Calculated properties

Within RPBE on r2SCAN+rVV10 geometries, (001)-oriented polar orthorhombic Hf0.5Zr0.5O2 (space group Pca2_1) between short-circuited titanium-terminated TiN(111) electrodes (8 cation planes thick, ordered alloy, rock-salt TiN strained to fit the film, abrupt single-domain model, polarization counted from cubic fluorite, with Ta in place of all the outermost cations and 1/2 O added for each outermost cation at its top interface, polarized toward the top interface) (remark: the same calculation in HSE06 missed its lab check) is found to have an electron barrier (interface that the polarization points away from) of 0.81 eV, an electron barrier (interface that the polarization points toward) of 1.02 eV, a hole barrier (interface that the polarization points away from) of 3.35 eV and a hole barrier (interface that the polarization points toward) of 3.14 eV.
a shorted capacitor with Ta-ended TaN(111) electrodes on both sides of monoclinic (P21/c) Hf0.5Zr0.5O2 (001) (8 cation planes thick, ordered alloy, clamped to the polar phase's lattice, twofold axis a along the polar phase's long axis, rock-salt TaN strained to fit the film, abrupt single-domain model) was studied in r2SCAN+rVV10 (remark: the same calculation in HSE06 missed its lab check), where its electron barrier (mean of both interfaces) equals 0.44 eV and its hole barrier (mean of both interfaces) equals 3.91 eV.
Within PBEsol with a finer k-mesh on r2SCAN+rVV10 geometries, a tetragonal BaTiO3(001) thin film (space group P4mm) with iron (001) top and bottom electrodes shorted together (16 cation planes thick, ending in TiO2 below and BaO above, bcc Fe strained to fit the film, abrupt single-domain model, polarized away from the top interface) (remark: the same calculation in HSE06 missed its lab check; carriers spilled into the film in r2SCAN+rVV10, so barriers and fields reflect a pinned band edge, not the interface) is found to have an electron barrier (interface that the polarization points away from) of -0.08 eV, an electron barrier (interface that the polarization points toward) of -0.09 eV, a hole barrier (interface that the polarization points away from) of 1.91 eV and a hole barrier (interface that the polarization points toward) of 1.92 eV.
a short-circuited NiSi2(111)/Al0.86B0.14N(0001)/NiSi2(111) capacitor with a wurtzite film and Si-terminated electrodes (8 cation planes, zigzag-chain ordering, coherently strained CaF2-structure NiSi2, abrupt single-domain) was studied in r2SCAN+rVV10 (remark: the same calculation in HSE06 missed its lab check; the electrode is strained by up to 5.8%; an electrode reconstructed), where its electron barrier (interface that the polarization points away from) equals 2.11 eV, its electron barrier (interface that the polarization points toward) equals 2.82 eV, its hole barrier (interface that the polarization points away from) equals 3.07 eV and its hole barrier (interface that the polarization points toward) equals 2.37 eV.
Within PBEsol with a finer k-mesh on r2SCAN+rVV10 geometries, a ferroelectric Pca2_1 HfO2(111) film sandwiched between Ru(0001) electrodes under short-circuit conditions (6 cation planes thick, hcp Ru strained to fit the film, abrupt single-domain model, polarization counted from cubic fluorite, with 1/2 O removed and 1/2 F added for each outermost cation at its top interface, polarized away from the top interface) (remark: the same calculation in HSE06 missed its lab check) is found to have an electron barrier (interface that the polarization points away from) of 1.59 eV, an electron barrier (interface that the polarization points toward) of 2.03 eV, a hole barrier (interface that the polarization points away from) of 2.79 eV and a hole barrier (interface that the polarization points toward) of 2.34 eV.
a tetragonal PbZr0.5Ti0.5O3(001) thin film (space group P4mm) with vanadium (001) top and bottom electrodes shorted together (16 cation planes thick, ending in (Zr,Ti)O2 below and PbO above, ordered alloy, bcc V strained to fit the film, single domain, polarized away from the top interface) was studied in HSE06 band edges on the r2SCAN+rVV10 line-up (remark: this method missed its lab check; the electrode is strained by up to 5.3%; an interface reacted; carriers spilled into the film in r2SCAN+rVV10, so barriers and fields reflect a pinned band edge, not the interface), where its electron barrier (interface that the polarization points away from) equals 1.53 eV, its electron barrier (interface that the polarization points toward) equals -0.04 eV, its hole barrier (interface that the polarization points away from) equals 2.03 eV and its hole barrier (interface that the polarization points toward) equals 3.60 eV.
Within LDA on r2SCAN+rVV10 geometries, a parallel-plate capacitor of wurtzite-type Ga0.67Sc0.33N(0001) with both Mo(110) plates grounded (d = 8 cation planes, chain-ordered alloy (zigzag chains of the minority cation), bcc Mo with in-plane lattice fixed to the film's, single domain) (remark: the same calculation in HSE06 missed its lab check; the electrode is strained by up to 5.2%; an interface reacted) is found to have an electron barrier (interface that the polarization points away from) of 1.14 eV, an electron barrier (interface that the polarization points toward) of 1.23 eV, a hole barrier (interface that the polarization points away from) of 1.94 eV and a hole barrier (interface that the polarization points toward) of 1.84 eV.
a ferroelectric Pca2_1 HfO2(001) film sandwiched between W(110) electrodes under short-circuit conditions (8 cation planes thick, bcc W strained to fit the film, abrupt single-domain model, polarization counted from cubic fluorite, with 1/2 O added and 1/2 H added for each outermost cation at its top interface, polarized away from the top interface) was studied in TASK on r2SCAN+rVV10 geometries (remark: the same calculation in HSE06 missed its lab check), where its electron barrier (interface that the polarization points away from) equals 2.59 eV, its electron barrier (interface that the polarization points toward) equals 2.87 eV, its hole barrier (interface that the polarization points away from) equals 3.25 eV and its hole barrier (interface that the polarization points toward) equals 2.97 eV.
a shorted capacitor of polar (Pca21) Hf0.5Zr0.5O2 (001) on Ti-ended TiN(111) and under Ir(111) (8 cation planes thick, ordered alloy, rock-salt TiN and fcc Ir strained to fit the film, abrupt single-domain model, polarization counted from cubic fluorite, polarized away from the top interface) was studied in RPBE on r2SCAN+rVV10 geometries (remark: the same calculation in HSE06 missed its lab check; the top electrode is strained by up to 6.9%; the film became distorted at an interface), where its electron barrier (interface that the polarization points away from) equals 1.86 eV, its electron barrier (interface that the polarization points toward) equals 0.40 eV, its hole barrier (interface that the polarization points away from) equals 2.24 eV and its hole barrier (interface that the polarization points toward) equals 3.70 eV.
Within HSE06 band edges on the r2SCAN+rVV10 line-up, a shorted capacitor of polar (Pca21) Hf0.5Zr0.5O2 (001) between O-ended IrO2(100) electrodes (8 cation planes thick, ordered alloy, rutile IrO2 strained to fit the film, abrupt single-domain model, polarization counted from cubic fluorite, with 1/2 N added for each outermost cation at its top interface, polarized toward the top interface) (remark: this method missed its lab check) is found to have an electron barrier (interface that the polarization points away from) of 3.97 eV, an electron barrier (interface that the polarization points toward) of 3.15 eV, a hole barrier (interface that the polarization points away from) of 1.75 eV and a hole barrier (interface that the polarization points toward) of 2.57 eV.
Within RPBE on r2SCAN+rVV10 geometries, a ferroelectric Pca2_1 Hf0.5Zr0.5O2(111) film sandwiched between Ru(0001) electrodes under short-circuit conditions (6 cation planes thick, ordered alloy, hcp Ru strained to fit the film, abrupt single-domain model, polarization counted from cubic fluorite, with Zn in place of all the outermost cations and 1 O removed for each outermost cation at its top interface, polarized toward the top interface) (remark: the same calculation in HSE06 missed its lab check) is found to have an electron barrier (interface that the polarization points away from) of 1.66 eV, an electron barrier (interface that the polarization points toward) of 2.38 eV, a hole barrier (interface that the polarization points away from) of 2.47 eV and a hole barrier (interface that the polarization points toward) of 1.75 eV.
Within RPBE on r2SCAN+rVV10 geometries, tetragonal-phase (P4mm) PbZr0.5Ti0.5O3(001) with LaO-terminated LaNiO3(001) top and bottom contacts shorted together (17 metal-cation planes, (Zr,Ti)O2-ended, ordered alloy, cubic perovskite LaNiO3 coherently strained to the film, abrupt and single-domain) (remark: the same calculation in HSE06 missed its lab check; the electrode is strained by up to 5.1%; sensitive to spin; carriers spilled into the film in r2SCAN+rVV10, so barriers and fields reflect a pinned band edge, not the interface) is found to have an electron barrier (interface that the polarization points away from) of 1.62 eV, an electron barrier (interface that the polarization points toward) of -0.10 eV, a hole barrier (interface that the polarization points away from) of 0.90 eV and a hole barrier (interface that the polarization points toward) of 2.62 eV.